Calculated properties

Crystal  Symmetry  Method  Remark  E_form [eV per atom]
NbW₂S₆  Cm  vdW-DF2  doubtful: it includes the strain energy of another functional's geometry  -0.90